Calculations on iridium ditelluride (IrTe2) in #164 with DFT-r2SCAN yield a resistivity at 300 K of a square wire 8 nm wide in r2SCAN of 52.6 μΩ cm.
With HSE06+D3, we obtain for germanium diiodide (GeI2) in #166 a highest vibration at Γ, without the longitudinal shift, in HSE06 of 184 cm⁻¹, a share of the strongest infrared line in the strength of all, in HSE06 of 93 %, a strength of the strongest infrared line in HSE06 of 772 km/mol per formula unit, a strength per volume of all the infrared lines in HSE06 of 8.17 km/mol per Å³ and a frequency of the strongest infrared line in HSE06 of 73 cm⁻¹.
Calculations on Ag2CdSnSe3S in Pc (temperature: 300) with r2SCAN+rVV10 yield a lattice thermal conductivity along c at 300 K by the Boltzmann equation in r2SCAN of 0.43 W/(m K).
Calculations on B2CoCu2O6 in #14 with r2SCAN+U yield a largest atomic moment of 2.63 μB, a magnetisation of 0.00 T and a lead of parallel spins over the best other order of -5 meV per magnetic atom.
Calculations on ordered CdSe0.75S0.25 in #121 (temperature: 300) with Boltzmann equation in r2SCAN+rVV10 yield a mean lattice thermal conductivity at 300 K by the Boltzmann equation in r2SCAN of 5.68 W/(m K), a lattice thermal conductivity in its worst direction at 300 K by the Boltzmann equation in r2SCAN of 5.66 W/(m K), a ratio of the best direction's lattice thermal conductivity to the worst's at 300 K by the Boltzmann equation in r2SCAN of 1.01 and a mean width of the phonons, as a share of their frequency, in r2SCAN with dispersion forces at 300 K of 2.4 %.
With r2SCAN+rVV10, we obtain for CuC3N3H5SBr in #14 a calculated band gap of 2.47 eV.
Calculations on the barium oxide Ba3O in #148 with DFT-r2SCAN (remark: the magnetic order is undecided) yield a net moment of 0.49 μB/atom.
With DFT-HSE06, we obtain for CuMg2InSe4 in Cm a calculated band gap of 1.03 eV.